formula	symmetry	theory	remark	Lu2O3–La2O3 mixing energy (P-3m1 endmembers as reference) [meV atom⁻¹]
La3LuO6	Cm	DFT-HSE06	doubtful: the cell and its end members may not have kept one structure	29.86
LaLuO3	C2/m	DFT-HSE06	doubtful: the cell and its end members may not have kept one structure	40.09
LaLu3O6	Cm	PBEsol+D3(BJ)	doubtful: it includes the strain energy of another functional's geometry	29.74